r2SCAN+rVV10 on rescaled rev-vdW-DF2 geometries run on in-diffusion of Cl at Mo/Si-terminated tetragonal MoSi2(110), chlorine at 1.9 atoms/nm², surface-to-subsurface, from the lowest-energy surface site to the lowest-energy site 2.15–4.3 Å deep (remark: not checked against measurements; a lower route may have been missed; the saddle leads to a state with a displaced host atom) finished: overall classical barrier height (ZPE excluded) = 10.31 eV
RPBE//r2SCAN+rVV10 run on fluorinated m-HfO2(-111) with 18.3 F/nm², ligand transfer F* + SnCl4 → Cl* + SnFCl3, which hands Cl to a top Hf atom (originally bonded to 5 F and 3 O), 1.31 nm^2 surface supercell (remark: r2SCAN+rVV10 missed its lab check on barriers; a higher saddle may lie on the way; a lower path may exist; a more strongly bound state lies off this path; the saddle may be that of another motion; the starting site has a lower form; the surface is metastable, as it has a lower form) finished: overall barrier including desorption (largest rise from any state to a later one) = 1.50 eV
r2SCAN+rVV10 run on fluorinated α-Al2O3(0001), with 15.3 F per nm², ligand transfer F* + Al(CH3)3 → CH3* + AlF(CH3)2, which hands CH3 to a top Al atom (originally bonded to 3 O and 3 F; already with 1 CH3 in place of as many F), 1.37 nm² cell (remark: this method missed its lab check on barriers; a surface atom is also pulled from its site; other bonds change too; the product has a lower form) finished: overall barrier including desorption (largest rise from any state to a later one) = 3.29 eV
rev-vdW-DF2//r2SCAN+rVV10 run on amorphous SiO2 with 4.1 OH per nm², etch step (*O)3Si(OH) + HF(g) + H2O(g) → (*O)2SiF(OH) + *OH + H2O(g) (HF breaking the Si-O back bond, with H2O as the proton's relay), at a site where one Si atom starts bonded to O at 1.60, O at 1.63, O at 1.64, O at 1.64 Å, 1.45 nm² cell (remark: r2SCAN+rVV10 missed its lab check on barriers; a better way to the gas may need less; a higher saddle may lie on the way; one patch of a glass that a learned potential made; one site of one small amorphous model; the surface is metastable, as it has a lower form) finished: overall barrier including desorption (largest rise from any state to a later one) = 1.47 eV